Simulation summary

crystal & symmetry & system & method & remark & result \\
\hline
otherwise clean GaSb(110) surface & - & reaction H* + H* → H2(g) (recombinative desorption) at two top atoms that face each other across a trough (Ga-H and Sb-H), cell cross-section 1.58 nm² parallel to the surface & HSE06-D3(BJ)//r²SCAN+rVV10 & r2SCAN+rVV10 missed its lab check on barriers & activation barrier 0.72 eV; reverse barrier (from the adsorbed products) 1.16 eV \\
wurtzite AlN & P63mc & O on N's site next to Ti on Al's site, charge 0, spin 1, about Cs symmetry, nucleus: Ti with 3 N at 2.06 to 2.14 Å and 1 O at 2.16 Å, part of the defect and with the most spin & r²SCAN on HSE06 geometries & - & net spin on the atom (in its Voronoi cell) 1.595 electrons \\
non-crystalline In–Ga–Zn oxide with [In]:[Ga]:[Zn] = 2:1:3 & - & Ga atom (bonded to 4 O; 2.48 Å from the defect) at interstitial H (charge -1; as H on metal; nearest metals Zn at 1.6 Å, Zn at 1.7 Å, Ga at 2.5 Å, Zn at 2.5 Å and Ga at 3.0 Å) & DFT-r2SCAN & not checked against measurements; a learned potential made the glass; usually not the lowest form at this charge; without the cell's charged background, about 0.2 eV higher per unit of positive charge; with the core hole its sign may differ & initial-state Ga 1s binding-energy shift (relative to its element's mean in the defect-free film) -0.43 eV; initial-state Ga 1s binding-energy shift (relative to the same atom without the defect) 0.03 eV \\
aqueous conversion of [Y(H3SiO4)(OH)(H2O)6]⁺ (square antiprismatic, singlet, ligand bound by 1 O, protonated at O ×3) to [Y(H3SiO4)(OH)(H2O)4]⁺ (octahedral, singlet, ligand bound by 1 O, protonated at O ×3) & - & balanced by liquid water; ligand, in any protonation state: silicate & ωB97M-V/SMD//B3LYP-D4 with no outer waters & not checked against measurements & standard Gibbs energy change at 25 °C 12.9 kJ/mol \\
(101)-oriented α-cristobalite SiO$_{2}$ with a single-silanol surface concentration of 4.9 × 10¹⁴ cm⁻² & - & O atom (in C2H6O2Sb; bonded to C and Sb; accepting an H bond from O) of the adsorbed product of the step O-Sb(OEt)2* + H2O → O-Sb(OH)(OEt)* + EtOH (earlier: Sb(OEt)3 binds at O-H and loses OEt as EtOH), adsorbed at an areal density of 0.61/nm² & r²SCAN ΔSCF on r²SCAN+rVV10 geometries & its lab check passed, but had no case like this; the product may have lower forms; less sure, as electrons probably drifted into a level that the hole pulls down & core-level O 1s binding energy (from the vacuum level of the adsorbate-free surface, calibrated to one measured line) 537.63 eV; core-level O 1s binding-energy shift (relative to the substrate's own line) -0.34 eV; final-state (screening) part of the O 1s shift (relative to the substrate's own line) -0.66 eV \\
HfO2 & Pca21 & Ti on Hf's site next to a vacancy of O, charge -1, spin 1/2, on the O site with 4 Hf at a mean 2.18 Å, about C1 symmetry, nucleus: O with 1 Ti at 2.09 Å and 3 Hf at 2.15 to 2.27 Å, 2.09 Å from the atom with the most spin & r²SCAN on HSE06 geometries & the electron may be partly the host's own & net spin on the atom (in its Voronoi cell) 0.012 electrons \\
SiH2Cl2 adsorbed on Ru/Si-terminated CsCl-type RuSi(110) precovered with 2.1 tmm per nm² & - & 0.97 nm² cell, tmm: trimethylenemethane & optB88-vdW//rev-vdW-DF2 & the same calculation in rev-vdW-DF2 missed its lab check on clean surfaces; the surface itself rearranges; the layer rearranges into a higher form than its reference, and a lower one may exist; an adsorbed state may be short-lived; it may split as it lands & adsorption energy (negative if bound) -1.26 eV; change in adsorption energy from the clean surface (positive if weaker) 0.26 eV \\
hydrogen transfer from adsorbed SiHBr$_{3}$ to the Si-terminated HfSi(210) surface (b < c < a setting) to form adsorbed SiBr$_{3}$ & - & - & harmonic transition-state theory on RPBE//rev-vdW-DF2 & it probably has a faster way to split & log10 of the forward rate constant in s⁻¹ (200 °C) 12.4; log10 of the forward rate constant in s⁻¹ (300 °C) 12.4; log10 of the forward rate constant in s⁻¹ (400 °C) 12.4; log10 of the backward rate constant in s⁻¹ (300 °C, per site at unit coverages) 8.6; log10 of the reaction probability per collision from the gas (300 °C) 0.0 \\
CH$_{3}$CHNCH$_{3}$ adsorbed on Al/Cu-terminated η2-CuAl(001) (axes b < c < a) & - & - & detailed balance with unit sticking on rev-vdW-DF2 & this method missed its lab check on binding energies & log10 of the desorption rate constant in s⁻¹ (200 °C) -0.2; log10 of the desorption rate constant in s⁻¹ (300 °C) 3.0; log10 of the desorption rate constant in s⁻¹ (400 °C) 5.2 \\
gas-phase oxidative addition Rh(hfac)(CO)$_{2}$ + HI -> RhH(hfac)I(CO)$_{2}$ (hfac = hexafluoroacetylacetonate) & - & hfac: hexafluoroacetylacetonate & PW6B95-D3(BJ)//ωB97X-D3(BJ) & the same calculation in ωB97M-V missed its lab check on activation energies & activation enthalpy at 298 K (from separated reactants, singlet path) 39.7 kJ/mol \\
non-crystalline In–Ga–Zn oxide with [In]:[Ga]:[Zn] = 1:4:1 & - & nearest metal to an H on metal at an O vacancy holding one H (charge -1; with two electrons trapped on metals) & LAK ΔSCF on r²SCAN geometries & not checked against measurements; a learned potential made the glass; without the cell's charged background, about 0.2 eV higher per unit of positive charge; some sites may ionize in a larger cell; some sites include a lasting rearrangement of the glass; most sites are probably less stable than at charge +1 & core-level Zn 2p binding-energy shift (relative to its element's mean in the defect-free film, lowest of 6 sites where that is Zn) -0.65 eV; core-level Zn 2p binding-energy shift (relative to its element's mean in the defect-free film, highest of 6 sites where that is Zn) 0.55 eV; core-level Zn 2p binding-energy shift (relative to its element's mean in the defect-free film, mean over the 3 sites where it's bonded to 3 O and 1 H) 0.07 eV; core-level Zn 2p binding-energy shift (relative to its element's mean in the defect-free film, mean over the 3 sites where it's bonded to 4 O and 1 H) -0.08 eV \\
alpha-quartz GeO2 & P3121 & interstitial Sn, in the lowest form on its migration path & DFT-HSE06 & depends on the cell's size; a rival form or path lies close; not checked against measurements & relaxation volume (charge +4, Fermi level at the valence band top) -32.0 Å³; relaxation volume (charge +4, Fermi level at the conduction band bottom) 3.9 Å³ \\
single Ti adatom on monolayer h-BN under 3% of biaxial tension & - & - & rev-vdW-DF2 & the same calculation in r2SCAN+rVV10 missed its lab check on metal adatoms; a closer site of lower spin may have been missed & adsorption energy from the free atom (negative if bound) -1.084 eV \\
Ge(100)-(2×1) with every dimer capped by one OH and one H, the OH groups aligned on one side of the row & - & C atom (in C2H6In; bonded to 3 H and In; one of 2 alike) of the adsorbed product of the step O-H* + InMe3 → O-InMe2* + CH4, adsorbed at an areal density of 0.78/nm² & r²SCAN ΔSCF on r²SCAN+rVV10 geometries & not checked against measurements; the product may have lower forms & core-level C 1s binding-energy shift (relative to C bonded to 3 H and In in gaseous InMe3) -0.96 eV; initial-state part of the C 1s shift (relative to C bonded to 3 H and In in gaseous InMe3) 0.37 eV; final-state (screening) part of the C 1s shift (relative to C bonded to 3 H and In in gaseous InMe3) -1.33 eV \\
a-GaZnO (Ga:Zn = 2:1) & - & O atom (bonded to 2 Ga and 1 Zn; 3.62 Å from the defect) at an O vacancy (charge 0; the missing O was bonded to 2 Ga and 1 Zn; nearest metals Ga at 1.5 Å, Ga at 1.6 Å, Zn at 2.4 Å, Zn at 3.1 Å and Ga at 3.2 Å) & LAK on r²SCAN geometries & such values missed their lab check; a learned potential made the glass & quadrupole coupling C_Q of ¹⁷O 5.52 MHz \\
diamond (C) & - & O–Sn defect pair (OC–SnC), charge -1, spin 1/2, about C1 symmetry, nucleus: C with 4 C at 1.48 to 1.56 Å, 1.48 Å from the atom with the most spin & DFT-HSE06 & - & principal ¹³C hyperfine value (smallest in size) -20.9 MHz; principal ¹³C hyperfine value (middle in size) -25.4 MHz; principal ¹³C hyperfine value (largest in size) -26.8 MHz; core-polarization part of the isotropic ¹³C hyperfine coupling 2.45 MHz \\
gaseous ZnH(NHtBu) & - & name: (tert-butylamido)hydridozinc & CCSD(T)//ωB97X-D3(BJ) & not checked against measurements; the ion is at best metastable & adiabatic electron affinity -0.31 eV; anion vertical detachment energy 0.50 eV \\
H-terminated Si(100)-(2×1) (one H per dimer atom) & - & one impact of a neutral 50 eV Ar atom, incident at 75° from the normal, on a line that passes 1.61 Å from H 1.4 Å above the top and 0.75 Å from H 1.4 Å above the top, slab at 0 K & DFT-r2SCAN & not checked against measurements; one trajectory, not a mean & lasting energy change (of the relaxed slab and whatever left it, at rest, over the untouched slab and the free projectile) 2.81 eV \\
interstitial Cl in a-InGaZnO$_{4}$ cooled at a rate of 270 K ps⁻¹ & - & site-averaged value & HSE06 (relaxed in HSE06) + transition-state theory with r²SCAN prefactors & a learned potential made the glass; not checked against measurements; a lower hop is often missed; one hop doesn't show how mobile it is & log10 of the lowest-barrier hop's rate per second (charge -1, Cl moves to another place, at 100 °C) -0.5; log10 of the lowest-barrier hop's rate per second (charge -1, Cl moves to another place, at 250 °C) 3.3; log10 of the lowest-barrier hop's rate per second (charge -1, Cl moves to another place, at 400 °C) 5.3 \\
an extra Sc atom in amorphous Si2N2O & - & charge +1, mean over cells & DFT-r2SCAN & a learned potential made the glass; the guest binds to a flaw of the glass in some cells & net spin moment (at the start of migration) 0.0 μB; distance from Sc to its nearest atom (at the start of migration) 1.95 Å; strain energy of the glass (at the start of migration) 5.62 eV \\
a-InGaO (In:Ga = 1:2) & - & In atom (bonded to 6 O; 2.51 Å from the defect) at interstitial H (charge -1; as a hydroxyl; nearest metals In at 2.5 Å, In at 2.5 Å, Ga at 2.5 Å, Ga at 2.6 Å and In at 2.6 Å) & DFT-r2SCAN & such values missed their lab check, which had only other elements; a learned potential made the glass; metals trap two of the electrons, and in HSE06 such forms are almost never as stable as charge +1 & quadrupole coupling C_Q of ¹¹⁵In 145 MHz; field-gradient asymmetry η 0.69 \\
titanium-doped Si$_{3}$Ge (P-4m2) containing 7.5×10²⁰ cm⁻³ of substitutional Ti_Ge (6.25% of that sublattice) & - & periodically doped ordered alloy, neutral impurities, r2SCAN cell parameters from before doping & DFT-r2SCAN & not checked against measurements & mean linear lattice strain if the cell were freed 0.197 %; lattice strain along c if the cell were freed 0.356 %; lattice strain perpendicular to c if the cell were freed 0.118 %; linear lattice strain per dopant density 2.62 Å³; calculated change in the band gap from the dopants' lattice strain alone 0.001 eV \\
zircon-type ZrSiO$_{4}$ & - & substitutional N on the O site (NO), charge state +3, total spin 1, approximate point group C1 & DD-PBE0 on HSE06 geometries & this charge is never the stable one; a lower, rearranged state exists & net spin on all the N atoms 1.51 electrons; net spin on all the O atoms 0.46 electrons; net spin on all the Si atoms 0.02 electrons; net spin on all the Zr atoms 0.02 electrons \\
a-GaZnO (Ga:Zn = 5:1) & - & O atom (bonded to 3 Ga; 3.03 Å from the defect) at an O vacancy (charge 0; the missing O was bonded to 3 Ga; nearest metals Ga at 1.5 Å, Ga at 1.8 Å, Ga at 2.4 Å, Zn at 3.2 Å and Ga at 3.5 Å) & LAK on r²SCAN geometries & such values missed their lab check; a learned potential made the glass & quadrupole coupling C_Q of ¹⁷O 5.50 MHz \\